First-principles data

[r²SCAN+rVV10] Cr2PSe6 (P-31m): V_zz at the Se nucleus = 22.3 ×10²¹ V/m², selenium electric field gradient (EFG) asymmetry parameter = 0.05
[r²SCAN+rVV10] Cs2PtI2Br4 (I4/mmm): V_zz at the Cs nucleus = 1.10 ×10²¹ V/m², cesium electric field gradient (EFG) asymmetry parameter = 0.00, absolute value of eQV_zz/h at the cesium nucleus = 0.092 MHz, highest zero-field quadrupole resonance frequency of the Cs nuclei = 0.020 MHz, V_zz at the I nucleus = 83.5 ×10²¹ V/m², iodine electric field gradient (EFG) asymmetry parameter = 0.00
[r2SCAN] Ca4GeP (P4/mmm): V_zz at the Ca nucleus = -1.01 ×10²¹ V/m², calcium electric field gradient (EFG) asymmetry parameter = 0.73, absolute value of eQV_zz/h at the calcium nucleus = 0.998 MHz, highest zero-field quadrupole resonance frequency of the Ca nuclei = 0.202 MHz, V_zz at the Ge nucleus = 0.99 ×10²¹ V/m², germanium electric field gradient (EFG) asymmetry parameter = 0.00
[r²SCAN+U] K2AgCoF6 (Immm): V_zz at the K nucleus = 0.123 ×10²¹ V/m², potassium electric field gradient (EFG) asymmetry parameter = 0.75, absolute value of eQV_zz/h at the potassium nucleus = 0.180 MHz, highest zero-field quadrupole resonance frequency of the K nuclei = 0.098 MHz, V_zz at the Ag nucleus = 1.11 ×10²¹ V/m², silver electric field gradient (EFG) asymmetry parameter = 0.08
[r2SCAN] Y3MgRhIr2Sn2 (Amm2): V_zz at the Mg nucleus = -0.81 ×10²¹ V/m², magnesium electric field gradient (EFG) asymmetry parameter = 0.02, absolute value of eQV_zz/h at the magnesium nucleus = 3.91 MHz, highest zero-field quadrupole resonance frequency of the Mg nuclei = 1.17 MHz, V_zz at the Rh nucleus = -3.20 ×10²¹ V/m², rhodium electric field gradient (EFG) asymmetry parameter = 0.56
[r2SCAN] Ti2Co2Sn (Cmmm): V_zz at the Ti nucleus = 3.53 ×10²¹ V/m², titanium electric field gradient (EFG) asymmetry parameter = 0.98, absolute value of eQV_zz/h at the titanium nucleus = 21.1 MHz, highest zero-field quadrupole resonance frequency of the Ti nuclei = 4.05 MHz, V_zz at the Co nucleus = 6.90 ×10²¹ V/m², cobalt electric field gradient (EFG) asymmetry parameter = 0.14
[r²SCAN+rVV10] PdSeIBr (P-1): V_zz at the Br nucleus = 70.9 ×10²¹ V/m², bromine electric field gradient (EFG) asymmetry parameter = 0.05, absolute value of eQV_zz/h at the bromine nucleus = 530 MHz, highest zero-field quadrupole resonance frequency of the Br nuclei = 265 MHz
[r2SCAN] Ba2Mg(BO3)2 (R-3m): V_zz at the O nucleus = -6.61 ×10²¹ V/m², oxygen electric field gradient (EFG) asymmetry parameter = 0.67, absolute value of eQV_zz/h at the oxygen nucleus = 4.09 MHz, highest zero-field quadrupole resonance frequency of the O nuclei = 1.14 MHz
[r2SCAN] ZrCu4ZnAl2 (R-3m): V_zz at the Zr nucleus = -4.69 ×10²¹ V/m², zirconium electric field gradient (EFG) asymmetry parameter = 0.00, absolute value of eQV_zz/h at the zirconium nucleus = 20.0 MHz, highest zero-field quadrupole resonance frequency of the Zr nuclei = 5.99 MHz, V_zz at the Zn nucleus = 0.80 ×10²¹ V/m², zinc electric field gradient (EFG) asymmetry parameter = 0.00
[r²SCAN+U] MgMn5Cr(PO4)6 (P1): V_zz at the Mg nucleus = 1.50 ×10²¹ V/m², magnesium electric field gradient (EFG) asymmetry parameter = 0.09, absolute value of eQV_zz/h at the magnesium nucleus = 7.21 MHz, highest zero-field quadrupole resonance frequency of the Mg nuclei = 2.16 MHz, V_zz at the Cr nucleus = -5.94 ×10²¹ V/m², chromium electric field gradient (EFG) asymmetry parameter = 0.83
[r2SCAN] LaFeCoB2 (I-4m2): V_zz at the La nucleus = -26.2 ×10²¹ V/m², lanthanum electric field gradient (EFG) asymmetry parameter = 0.00, absolute value of eQV_zz/h at the lanthanum nucleus = 131 MHz, highest zero-field quadrupole resonance frequency of the La nuclei = 28.0 MHz, V_zz at the Fe nucleus = 5.63 ×10²¹ V/m², iron electric field gradient (EFG) asymmetry parameter = 0.00
[r2SCAN] Ti4SnP2S (P-6m2): V_zz at the Sn nucleus = -23.0 ×10²¹ V/m², tin electric field gradient (EFG) asymmetry parameter = 0.00, V_zz at the P nucleus = 0.61 ×10²¹ V/m², phosphorus electric field gradient (EFG) asymmetry parameter = 0.00, V_zz at the S nucleus = 0.30 ×10²¹ V/m², sulfur electric field gradient (EFG) asymmetry parameter = 0.00
[r2SCAN] Ti2PdN (Cmcm): V_zz at the N nucleus = 0.55 ×10²¹ V/m², nitrogen electric field gradient (EFG) asymmetry parameter = 0.08, absolute value of eQV_zz/h at the nitrogen nucleus = 0.274 MHz, highest zero-field quadrupole resonance frequency of the N nuclei = 0.211 MHz
[r²SCAN+rVV10] NaCeTeS (R3m): V_zz at the Na nucleus = 0.035 ×10²¹ V/m², sodium electric field gradient (EFG) asymmetry parameter = 0.00, absolute value of eQV_zz/h at the sodium nucleus = 0.089 MHz, highest zero-field quadrupole resonance frequency of the Na nuclei = 0.044 MHz, V_zz at the Te nucleus = 2.96 ×10²¹ V/m², tellurium electric field gradient (EFG) asymmetry parameter = 0.01
[r2SCAN] Zn2(BO3)(OH) (P21): V_zz at the H nucleus = 3.67 ×10²¹ V/m², hydrogen electric field gradient (EFG) asymmetry parameter = 0.06, absolute value of eQV_zz/h at the hydrogen nucleus = 0.254 MHz, highest zero-field quadrupole resonance frequency of the H nuclei = 0.194 MHz, V_zz at the B nucleus = 2.61 ×10²¹ V/m², boron electric field gradient (EFG) asymmetry parameter = 0.03
[r2SCAN] Ca2MgIn (Cmcm): V_zz at the Ca nucleus = -1.01 ×10²¹ V/m², calcium electric field gradient (EFG) asymmetry parameter = 0.84, absolute value of eQV_zz/h at the calcium nucleus = 0.992 MHz, highest zero-field quadrupole resonance frequency of the Ca nuclei = 0.196 MHz, V_zz at the Mg nucleus = -1.35 ×10²¹ V/m², magnesium electric field gradient (EFG) asymmetry parameter = 0.38
[r²SCAN+rVV10] C26H32N6NiO8 (P-1): V_zz at the Ni nucleus = 5.83 ×10²¹ V/m², nickel electric field gradient (EFG) asymmetry parameter = 0.69, absolute value of eQV_zz/h at the nickel nucleus = 22.8 MHz, highest zero-field quadrupole resonance frequency of the Ni nuclei = 12.3 MHz
[r2SCAN] Ti2WPd (P4/mmm): V_zz at the Pd nucleus = -8.79 ×10²¹ V/m², palladium electric field gradient (EFG) asymmetry parameter = 0.00, absolute value of eQV_zz/h at the palladium nucleus = 140 MHz, highest zero-field quadrupole resonance frequency of the Pd nuclei = 42.1 MHz
[r2SCAN] SrCaLa2Ni (P4/mmm): V_zz at the Ni nucleus = -11.0 ×10²¹ V/m², nickel electric field gradient (EFG) asymmetry parameter = 0.00, absolute value of eQV_zz/h at the nickel nucleus = 42.9 MHz, highest zero-field quadrupole resonance frequency of the Ni nuclei = 21.4 MHz
[r²SCAN+rVV10] CdSnSbP (Cc): V_zz at the Cd nucleus = 5.23 ×10²¹ V/m², cadmium electric field gradient (EFG) asymmetry parameter = 0.96, V_zz at the Sn nucleus = -1.14 ×10²¹ V/m², tin electric field gradient (EFG) asymmetry parameter = 0.53, V_zz at the Sb nucleus = -26.4 ×10²¹ V/m², antimony electric field gradient (EFG) asymmetry parameter = 0.61
[r2SCAN] BaSiF (R-3m): V_zz at the F nucleus = -0.009 ×10²¹ V/m², fluorine electric field gradient (EFG) asymmetry parameter = 0.00
[r²SCAN+rVV10] YCuMgTe3 (P21/m): V_zz at the Y nucleus = -4.29 ×10²¹ V/m², yttrium electric field gradient (EFG) asymmetry parameter = 0.68, V_zz at the Cu nucleus = -1.08 ×10²¹ V/m², copper electric field gradient (EFG) asymmetry parameter = 0.94, absolute value of eQV_zz/h at the copper nucleus = 5.73 MHz, highest zero-field quadrupole resonance frequency of the Cu nuclei = 3.26 MHz
[r2SCAN] Ca3Pd8Bi (R3m): V_zz at the Bi nucleus = 17.4 ×10²¹ V/m², bismuth electric field gradient (EFG) asymmetry parameter = 0.00, absolute value of eQV_zz/h at the bismuth nucleus = 177 MHz, highest zero-field quadrupole resonance frequency of the Bi nuclei = 29.5 MHz
[r2SCAN] Hg3HfSe2F6 (P-3m1): V_zz at the F nucleus = 3.52 ×10²¹ V/m², fluorine electric field gradient (EFG) asymmetry parameter = 0.59
[r2SCAN] LiBaAgAs2 (I-4m2): V_zz at the Li nucleus = -0.02 ×10²¹ V/m², V_zz at the Ba nucleus = 3.07 ×10²¹ V/m², barium electric field gradient (EFG) asymmetry parameter = 0.00, absolute value of eQV_zz/h at the barium nucleus = 17.5 MHz, highest zero-field quadrupole resonance frequency of the Ba nuclei = 8.76 MHz, V_zz at the Ag nucleus = -0.41 ×10²¹ V/m²
[r²SCAN+rVV10] C5H11N2O5P (P-1): V_zz at the P nucleus = -3.22 ×10²¹ V/m², phosphorus electric field gradient (EFG) asymmetry parameter = 0.48
[r²SCAN+U] CaMnO3 (Pnma): V_zz at the Ca nucleus = -2.11 ×10²¹ V/m², calcium electric field gradient (EFG) asymmetry parameter = 0.81, absolute value of eQV_zz/h at the calcium nucleus = 2.08 MHz, highest zero-field quadrupole resonance frequency of the Ca nuclei = 0.416 MHz, V_zz at the Mn nucleus = -0.35 ×10²¹ V/m², manganese electric field gradient (EFG) asymmetry parameter = 0.55
[r2SCAN] TbNiIn2 (Cmcm): V_zz at the Ni nucleus = 2.88 ×10²¹ V/m², nickel electric field gradient (EFG) asymmetry parameter = 0.58, absolute value of eQV_zz/h at the nickel nucleus = 11.3 MHz, highest zero-field quadrupole resonance frequency of the Ni nuclei = 5.94 MHz, V_zz at the In nucleus = 9.15 ×10²¹ V/m², indium electric field gradient (EFG) asymmetry parameter = 0.06
[r2SCAN] Ir2Al2Si (P-3m1): V_zz at the Al nucleus = -2.18 ×10²¹ V/m², aluminum electric field gradient (EFG) asymmetry parameter = 0.00, absolute value of eQV_zz/h at the aluminum nucleus = 7.71 MHz, highest zero-field quadrupole resonance frequency of the Al nuclei = 2.31 MHz, V_zz at the Si nucleus = 4.88 ×10²¹ V/m², silicon electric field gradient (EFG) asymmetry parameter = 0.00
[r²SCAN+rVV10] K2Cd(SeCN)4·2H2O (C2/c): V_zz at the O nucleus = -13.0 ×10²¹ V/m², oxygen electric field gradient (EFG) asymmetry parameter = 0.90, absolute value of eQV_zz/h at the oxygen nucleus = 8.05 MHz, highest zero-field quadrupole resonance frequency of the O nuclei = 2.16 MHz
[r2SCAN] BaMgGa3 (I-4m2): V_zz at the Ba nucleus = 6.22 ×10²¹ V/m², barium electric field gradient (EFG) asymmetry parameter = 0.00, absolute value of eQV_zz/h at the barium nucleus = 35.5 MHz, highest zero-field quadrupole resonance frequency of the Ba nuclei = 17.7 MHz, V_zz at the Mg nucleus = -1.39 ×10²¹ V/m², magnesium electric field gradient (EFG) asymmetry parameter = 0.00
[r2SCAN] Cr5Se6 (P-31c): V_zz at the Se nucleus = -6.99 ×10²¹ V/m², selenium electric field gradient (EFG) asymmetry parameter = 0.33